Calculated properties

With SCAN, we obtain for Ge2Si3 [Cm] a computed max. energy gap near EF of 0.724 eV and a computed energy gap between occupied and unoccupied states of 0.724 eV.

Calculations on LaRh3In4 [Im-3m] with HSE yield a computed band gap of 0.00 eV.

Calculations on Co3 Mo1 W2 [Pmm2, orthorhombic] with LAK yield a N(E) within ~0.4 eV of EF of 1.046 states/eV per atom.

With HSE, we obtain for the (110) surface of Rh4CoGa5 [P4/mmm] (6.3 Å film) a N(E) within ~0.2 eV of EF of 0.280 states/eV per atom and a spin polarisation near the Fermi level of -1.71 %.

With r2SCAN+D3(BJ), we obtain for Os2O2BrCl3 [C2] an E_mix (ref. OsOCl2 and OsOBr2, both Immm) of 2.122 meV/atom.

Calculations on La at the Ba position in Ba2 Bi1 I1 [R-3m, rhombohedral] (1 in 14) with HSE yield a computed max. energy gap near EF of 1.273 eV and a computed energy gap between occupied and unoccupied states of 0.000 eV.

With HSE, we obtain for Cd substituting for Pb (3-fold site) in Pb3O4 [P42/mbc] (1 in 12) a computed max. energy gap near EF of 2.503 eV and a computed energy gap between occupied and unoccupied states of 2.503 eV. In experiments on undoped Pb3O4 (P42/mbc), the band gap is 2.1 eV (diffuse reflectance spectroscopy).

Calculations on Cr substituting for Bi in Ba2BiTaO6 [C2/m] (1 in 4) with r2SCAN+rVV10 yield a net μ_spin per cell of 3 μB and a largest single-site spin moment (m_max) of 2.570 μB.

Calculations on Si at the Sn position in Ge5 Sn1 [P21/m, monoclinic] (1 in 8) with r²SCAN yield an energy of substitution of -0.10 eV.

Calculations on the (110) surface of RhCu4Al5 [P4/m] (18.6 Å film) with HSE (remark: doubtful: it includes the strain energy of another functional's geometry) yield a surface energy γ of 1.55 J m⁻².

Calculations on Au8 Sn1 [I4/mmm, tetragonal] with HSE12s yield a N(E) within ~0.4 eV of EF of 0.245 states/eV per atom.

With r²SCAN, we obtain for an Al4 Cu1(110) slab [I4/mmm, tetragonal] (4.0 Å film) (remark: doubtful) a N(E) within ~0.2 eV of EF of 0.534 states/eV per atom.